With r2SCAN+rVV10//rev-vdW-DF2, we obtain for the reaction Ni(iPr-amd)2* → Ni(CH3CH(CH3)NC(CH3)NC(CH3)CH3)(iPr-amd)* + H* on Al/Ni-terminated NiAl(110) precovered with 0.6 iPr-amd per nm² (1.64 nm² cell, iPr-amd: N,N'-diisopropylacetamidinate) (remark: the same calculation in rev-vdW-DF2 missed its lab check on clean surfaces' barriers; the layer rearranges into a higher form than its reference, and a lower one may exist) an activation energy from the adsorbed reactant of 1.31 eV. Calculations on the band of the bend of OH bonded to Si (mixed with the Si-O stretch of OH bonded to Si; the higher in wavenumber of 2 such; one mode per cell) at the reacting site after the step O-SiMe3* + ZrCl4 → O-ZrCl3* + SiMe3Cl (earlier: SiMe3(NMe2) binds at O-H and loses NMe2 as HNMe2) on SiO2(101) (α-cristobalite, 4.9 single silanols/nm²) (1.6 nm² cell) with r2SCAN+rVV10 (remark: such values missed their lab check in r2SCAN+rVV10; the product may have lower forms) yield a ν̃_harm of 915 1/cm. With r2SCAN on HSE06 geometries, we obtain for a pair made of germanium on a lattice site and beryllium on a lattice site in cubic diamond (carbon) (charge -1, spin 1/2, about C3v symmetry, nucleus: C with 3 C at 1.51 to 1.53 Å and 1 Be at 1.61 Å, 2.52 Å from the atom with the most spin, mean of 3 alike) an integrated spin magnetization in the atom's Voronoi volume of 0.067 electrons. Calculations on the conversion of adsorbed Ir(acac)(CO)2 into Ir(CH3C(O)CC(CH3)O)(CO)2* and H* on Ir(111) pre-covered with 11.2 Al atoms nm⁻² (1.61 nm² cell, acac: acetylacetonate) with optB88-vdW//rev-vdW-DF2 (remark: the same calculation in rev-vdW-DF2 missed its lab check on clean surfaces' barriers; the barrier may be far too high, as the path may not begin at the reactant's lowest pose; the surface itself rearranges; the search may have missed a lower arrangement of the layer; the barrier may be too low, as DFT didn't follow the whole path; it binds differently on the clean surface) yield an ETS(covered) − ETS(clean), both relative to the gas phase of -1.01 eV. Calculations on the protonolysis reaction Ti(OH)2Cl2(g) + H2O(g) → Ti(OH)3Cl(g) + HCl(g) with ωB97X-D3(BJ) yield an entropy of the singlet transition state relative to the separated reactants at 298 K and 1 bar of -147.6 J/(mol K) and a ΔE_ZPE (singlet TS minus separated reactants) of -4.0 kJ/mol. With r²SCAN, we obtain for an O atom (bonded to 4 Zn; 3.95 Å from the defect) at interstitial H (charge -1; as a hydroxyl; nearest metals Zn at 2.5 Å, Zn at 2.5 Å, In at 2.7 Å, In at 2.9 Å and Zn at 3.0 Å) in In-Zn-O in the amorphous phase (In:Zn at. ratio 1:2) (remark: such values missed their lab check; a learned potential made the glass; it may ionize in a larger cell; metals trap two of the electrons, and in HSE06 such forms are almost never as stable as charge +1; includes a lasting rearrangement of the glass) a ¹⁷O quadrupole coupling C_Q (eQV_zz/h) of 1.55 MHz and an asymmetry ηQ of the quadrupole coupling tensor of 0.86. Calculations on an In atom (bonded to 6 O; 3.86 Å from the defect) at an O vacancy holding two H (charge +2; as one H on metal and a hydroxyl; the missing O was bonded to 1 In, 1 Ga and 1 Zn; nearest metals Zn at 1.9 Å, Ga at 1.9 Å, In at 2.3 Å, Ga at 3.3 Å and In at 3.7 Å) in a-In–Ga–Zn–O with cation ratio In:Ga:Zn = 3:2:1 with LAK on r2SCAN geometries (remark: such values missed their lab check, which had only other elements; a learned potential made the glass) yield a ¹¹⁵In quadrupolar coupling constant C_Q of 155 MHz. Calculations on a pair made of indium-site titanium and oxygen-site carbon in bixbyite indium sesquioxide (charge +2, spin 1/2, on the In site with 6 O at a mean 2.19 Å, about C1 symmetry, nucleus: In with 5 O at 2.09 to 2.18 Å, 3.5 Å from the atom with the most spin) with PBEsol on HSE06 geometries yield a NQCC of ¹¹⁵In of 300 MHz and an integrated spin magnetization in the atom's Voronoi volume of 0.005 electrons. With ωB97M-V//ωB97X-D3(BJ), we obtain for gas-phase ligand exchange between Ti(CH3)Cl3 and AlCl3 to form TiCl4 and Al(CH3)Cl2 (remark: not checked against measurements) an enthalpy barrier at 298 K with respect to the free reactants on the singlet potential energy surface of 0.5 kJ/mol. With ωB97X-D3(BJ), we obtain for the gas-phase ligand exchange Hf(N(CH3)2)3Cp + Si2H6 → HfH(N(CH3)2)2Cp + CH3N(CH3)SiH2SiH3 an internuclear separation of the reacting Hf–N bond in the first reactant of 2.05 Å, a Hf–N Mayer bond order in the first reactant (reacting bond) of 1.04, a q(Hf) (Hirshfeld, reactant 1) of 0.63 e, a length of the reacting Si–H bond in the second reactant of 1.49 Å, a Mayer bond order in reactant 2 of the Si–H bond involved in the reaction of 0.95 and a Hirshfeld stockholder charge on the Si atom where the second reactant reacts of 0.2 e. With r2SCAN+rVV10, we obtain for the band of the O-H stretch of weakly hydrogen-bonded OH bonded to Al and Mo (one mode per cell) at the reacting site after the step O-H* + MoO2Cl2 → O-MoO2Cl* + HCl on AlN(10-10) with all Al on-top sites singly occupied by OH and all N on-top sites by H (0.9 nm² cell) (remark: not checked against measurements; the product may have lower forms) an integrated IR absorption intensity per cell, polarised along the surface normal of 6.4 km/mol. With RPBE on r2SCAN geometries, we obtain for the O knock-on in indium gallium zinc oxide (layered, Ga/Zn-ordered structure, axes b < a < c, bonded to 1 Ga and 3 In, 182-atom cell at 0 K, kicked along [-0.93 1 -0.13], 51° from pointing at a bonded neighbour, on a line that passes 0.7 Å from the O atom 3.3 Å ahead, one trajectory after a recoil of 20.6 eV) (remark: not checked against measurements) a stored energy of the relaxed damage of 5.89 eV. Calculations on an In atom (with a share of the trapped electrons; neighbours O at 2.12, 2.26, 2.41, 2.46 and 2.53 Å; nearest metal Ga at 3.24 Å; 1.85 Å from the defect) at an O vacancy (charge 0; the missing O was bonded to 2 In and 1 Ga; nearest metals In at 1.9 Å, In at 2.1 Å, Ga at 2.1 Å, In at 3.4 Å and In at 3.5 Å) in In-Ga-O in the amorphous phase (In:Ga at. ratio 3:1) with HSE06 ΔSCF on r2SCAN geometries (remark: not checked against measurements; a learned potential made the glass; it may ionize in a larger cell) yield an EB(In 3d) − ⟨EB(In 3d, defect-free film)⟩ of -0.54 eV. With optB88-vdW//rev-vdW-DF2, we obtain for Zr–CH3CH(CH2)CH3 bond cleavage in Zr(CH3CH(CH2)CH3)I3* to ZrI3* + CH3CH(CH2)CH3* on the Al-terminated (110) surface of D023-ZrAl3 (remark: this method puts whole depositions too far uphill) a reaction energy relative to isolated adsorbed species, without coadsorbate interactions of 0.14 eV. Calculations on a pair made of oxygen-site sulfur and oxygen-site carbon in monoclinic hafnium dioxide (charge -1, spin 1/2, on the O site with 4 Hf at a mean 2.20 Å and the O site with 3 Hf at a mean 2.08 Å, about C1 symmetry, nucleus: Hf with 6 O at 2.10 to 2.23 Å, 1 C at 2.20 Å and 1 S at 3.02 Å, 2.2 Å from the atom with the most spin) with HSE (remark: this charge is never the stable one; the isotropic part lacks core polarization) yield a smallest-magnitude principal value of the ¹⁷⁷Hf hyperfine tensor of -5.81 MHz, a principal component of A(¹⁷⁷Hf) with the second-largest magnitude of -8.29 MHz and a ¹⁷⁷Hf principal hyperfine coupling constant (largest in magnitude) of -8.89 MHz. With LDA, we obtain for polar Pca2₁ ZrO2 containing La on 6.25% of cation sites together with compensating O-site vacancies on 1.56% of O sites ((001) film at 0% biaxial strain, one quasi-random Zr30La2O63 cell, lowest unconstrained path found for polarization reversal in 32 formula units) (remark: not checked against measurements) a switching barrier Eb of 19.2 meV per formula unit. Calculations on interstitial tantalum in wurtzite gallium mononitride (charge +3, atom: Ga with 3 N at 1.93 to 2.01 Å, 1 Ta at 2.42 Å and 5 Ga at 2.45 to 2.49 Å, part of the defect) with PBEsol ΔSCF on r2SCAN geometries (remark: such values missed their lab check, which had only other elements; metastable, as the same atoms form a lower defect) yield a Ga 2p BE shift vs. pristine crystal of 1.40 eV. With r2SCAN+rVV10, we obtain for the reaction O-Sn(iPr)(NMe2)2* + H2O → O-Sn(iPr)(NMe2)(OH)* + HNMe2 (co-reactant's ligand exchange; following O-H* + Sn(iPr)(NMe2)3 → O-Sn(iPr)(NMe2)2* + HNMe2; the grafted Sn is bonded to one O and two OH of the surface) on hydroxylated β-Ga2O3(010), with 5.8 terminal OH and 5.8 bridging OH per nm² (1.37 nm² cell) (remark: not checked against measurements; other bonds change too; the reference surface relaxed to a lower form) an energy of reaction between isolated reactants and isolated products of 0.28 eV and a desorption energy of the gas-phase product of 0.81 eV. With ωB97M-V/SMD//B3LYP-D4, we obtain for the first transition state in the aqueous oxidation of the Si-Si bond of SiH2(SiH3)-SiH3 (a cluster model of silicon) by H2O2 (2 further explicit waters, etchant at 1 mol/L, multistep oxidation; at this point: Si-O forms) a Wiberg bond index (WBI) for the Si-Si bond to the departing group of 0.99, an intrinsic atomic orbital partial charge on the central silicon atom of 0.20 e and a partial charge on the leaving silicon from intrinsic atomic orbital analysis of 0.46 e. With PBEsol ΔSCF on r2SCAN+rVV10 geometries, we obtain for a C atom (bonded to 2 H, N and C; one of 4 alike) of intact adsorbed SiH2(NEt2)2 on bare monoclinic ZrO2(-111) (coverage 0.75 per nm²) (remark: not checked against measurements) a C 1s binding energy shift relative to the C bonded to 2 H, N and C in SiH2(NEt2)2 vapor of -0.63 eV. Calculations on a pair made of oxygen-site fluorine and oxygen-site fluorine in hafnon (hafnium(IV) silicate) (charge +1, spin 1/2, about C2 symmetry, nucleus: O with 1 Si at 1.63 Å and 2 Hf at 2.13 to 2.31 Å, 3.22 Å from the atom with the most spin, mean of 2 alike) with r2SCAN on HSE06 geometries (remark: this charge is never the stable one) yield an integrated spin magnetization in the atom's Voronoi volume of 0.014 electrons. Calculations on sulfur trapped by the carbon vacancy in tungsten monocarbide (#187) (S next to 6 W and 8 C, including the vacancy's formation, S taken from H2S with release of H2, removed C referred to the pure element) with RPBE on rescaled r2SCAN geometries (remark: not checked against measurements) yield a heat of solution without zero-point correction of 1.39 eV and a ZPE-corrected solution energy (ZPE from r2SCAN) of 1.35 eV. Calculations on a Zn atom (bonded to 4 O; 2.63 Å from the defect) at interstitial H (charge -1; as H on metal; nearest metals Ga at 1.6 Å, Ga at 2.5 Å, Zn at 2.6 Å, Ga at 2.9 Å and Ga at 3.1 Å) in Ga-Zn-O in the amorphous phase (Ga:Zn at. ratio 2:1) with LAK on r2SCAN geometries (remark: such values missed their lab check; a learned potential made the glass; usually not the lowest form at this charge) yield a ⁶⁷Zn NQCC (C_Q) of 11.6 MHz. Calculations on a Hf atom (bonded to 4 N, and to 2 Ge of the surface) of intact adsorbed Hf(NMe2)4 on bare Ge(100) in the p(2×2) buckled-dimer reconstruction (coverage 0.78 per nm²) with r2SCAN on r2SCAN+rVV10 geometries yield an initial-state Bader charge of Hf (no core hole) of 2.29 e.